{"formula": "amorphous WO3 network", "case": "reaction W-O + HF → W-F + H-O of one molecule with one W-O bond, prior to gas exposure, at one typical 1.94 Å bond between the W to be attacked (bound to 6 O) and the leaving O (bound to 2 W, bond angle 121°)", "xc": "r²SCAN+rVV10", "remark": "a learned potential made the glass; its cells are open ones, with large voids", "QTAIM charge of the attacked W center [e]": 3.04, "partial charge (Bader) on the leaving O [e]": -1.03}